Calculated properties

According to GGA-PBEsol, CoPdNi4 (space group C2/m) has a density of states within about 0.2 eV of the Fermi level of 1.367 states/eV per atom, a spin polarisation near the Fermi level of -76.69 %, a shear modulus (Hill average) of 101.5 GPa, a Young's modulus (Hill average) of 264.5 GPa, a largest spin moment on one atom of 1.827 μB and a Poisson's ratio (Hill average) of 0.304.
According to GGA-PBEsol, WAs2 (space group Cmc21) (-1% uniaxial strain along [001]) has a density of states within about 0.2 eV of the Fermi level of 0.212 states/eV per atom, an energy relative to the unstrained cell of 1.074 meV/atom and a uniaxial stress, positive in tension of -2.052 GPa.
At the r²SCAN level, ZnPd2In (space group Fm-3m) shows a density of states within about 0.2 eV of the Fermi level of 0.348 states/eV per atom, a mean Fermi velocity of 10.29 10⁵ m/s, a shear modulus (Hill average) of 24.02 GPa, a Young's modulus (Hill average) of 68.30 GPa, an elastic constant C11 of 152.7 GPa and an elastic constant C12 of 142.0 GPa.
At the GGA-PBEsol level, Ba2CaMgCd2N2As2 (space group Cm) shows a density of states within about 0.2 eV of the Fermi level of 0.037 states/eV per atom.